Computed values

PBEsol run on Sn2GeSi (space group P3m1), neutral Ge-on-Si antisite (next to 1 Ge and 3 Sn), 32-atom cell, from the pure elements finished: formation energy = -0.17 eV
PET-OMat-S (machine-learned potential) run on ordered GaAs0.6Sb0.4 (space group Cm, No. 8), neutral vacant As site (site 1 of 3), relative to the pure elements, supercell of 30 atoms finished: formation energy = 2.83 eV
SevenNet-l3i5 (machine-learned potential) run on La2Ti2SiO9 (space group C2/m), neutral Ti vacancy (site 1 of 2), 28-atom cell, from the pure elements finished: formation energy = 14.08 eV
PW91 run on ordered GeS0.25Se0.25Te0.5 (space group Pm, No. 6), neutral vacant Ge site (next to 1 Se and 2 Te), relative to the pure elements, supercell of 32 atoms (remark: doubtful: it includes the strain energy of another functional's geometry) finished: formation energy = 0.90 eV
r²SCAN run on MgSnN2 (space group R3m), neutral N vacancy (next to 3 Mg and 1 Sn), 28-atom cell, from the pure elements finished: formation energy = 1.15 eV
PBE+D3(BJ) run on Pt3TeSe5 (space group P3m1, No. 156), neutral vacant Se site (site 4 of 5), relative to the pure elements, supercell of 36 atoms finished: formation energy = 1.94 eV
RPBE run on Hf2TiC3 (space group P-3m1, No. 164), neutral C self-interstitial, relative to the pure elements, supercell of 24 atoms (remark: doubtful: it includes the strain energy of another functional's geometry) finished: formation energy = 3.25 eV
MACE-MPA-0 (machine-learned potential) run on La2O2Se (space group P-3m1, No. 164), neutral vacant O site, relative to the pure elements, supercell of 30 atoms finished: formation energy = 6.32 eV